Computed values

Formula, Symmetry, Case, Method, Remark, Result, expt.
Fe1 Pd1, I41/amd, -, PBEsol, -, bulk modulus 193 GPa, -
YCo4Ga, F-43m, -, r2SCAN, -, lowest optical phonon at the zone centre (negative if imaginary) 104.9 cm⁻¹, -
chalcopyrite CuInS2, I-42d, +3% isotropic strain within the (001) plane, PBEsol, -, lowest optical phonon at the zone centre (negative if imaginary) 72.16 cm⁻¹; mean lattice thermal conductivity at 300 K 10.03 W/(m K); lattice thermal conductivity across the c axis at 300 K 10.36 W/(m K); lattice thermal conductivity along the c axis at 300 K 9.370 W/(m K); mean lattice thermal conductivity at 300 K with a single isotope of each element 10.09 W/(m K), "unstrained CuInS2 (chalcopyrite, I-42d): thermal conductivity = 0.037 W/(cm K)"
3R-YCuO2, -, +2% isotropic strain within the (11-20) plane, HSE06, -, "calculated smallest direct gap 4.072 eV; energy relative to the unstrained cell 9.877 meV/atom; mean in-plane stress, positive in tension 5.072 GPa", -
Ba1 H4 N4 Sr3, Imm2, -, r2SCAN, -, volume 16 Å³ per atom, -
In3 Sn1 Sr2, Cm, -, HSE06, -, density of states within about 0.2 eV of the Fermi level 0.343 states/eV per atom, -
Ir2 Pd3, C2/m, -, OFR2, -, volume 14 Å³ per atom, -
Ag2 Ba2 Cl2 Se1 Te1, P4mm, -, PBEsol, -, calculated band gap 1.5 eV, -
S3 Te1 W2, P3m1, "+2% strain along [11-20], no Poisson relaxation", r²SCAN+rVV10, -, "energy relative to the unstrained cell 5.263 meV/atom; uniaxial stress, positive in tension 4.162 GPa", -
Ge1 H2 S1, Cm, -, rVV10, without LO-TO splitting, highest zone-center phonon 4251 cm⁻¹, -
Al2 B1 In1 P4, R3m, -, MACE-MPA-0 (machine-learned potential), -, formation energy -0.2 eV per atom, -
Bi1 N2 Sb1 Sr6, Fm-3m, -, PET-OMAD-S (machine-learned potential), -, shear modulus (Hill average) 43.68 GPa; Young's modulus (Hill average) 102.1 GPa; highest zone-centre vibration of the computed cell 412.4 cm⁻¹; energy of mixing from Sr3NBi and Sr3NSb in the Pm-3m structure 1.138 meV/atom; Poisson's ratio (Hill average) 0.169; longitudinal speed of sound in a polycrystal 4.514 km/s, -
O3 Sr1 Zr1, Pnma, "+2% biaxial strain in (001), no Poisson relaxation", HISS, -, calculated smallest direct gap 6.013 eV, -
Kr, Pm-3n, -, r²SCAN+D3(BJ), -, volume 49 Å³ per atom, -
N1 Zn1 Zr2, P63/mmc, -, MACE-MPA-0 (machine-learned potential), -, formation energy -1.0 eV per atom, -
Fr1 O2 Sc1, I-42d, -, AM05, -, electron effective mass 0.32 electron masses, -